Compound  Symmetry  Theory  Remark  Excess enthalpy over a mechanical mixture of P63/mmc BaVSe3 and P63/mmc PbVSe3 [meV per atom]
BaPbV2Se6  P-6m2  PET-OMat-S (machine-learned potential)  doubtful: the cell and its end members may not have kept one structure  -1.146